First-principles data

LaCuP in P63/mmc was studied in GGA-PBEsol (remark: without LO-TO splitting), where its ω_max(Γ) equals 319 cm^-1.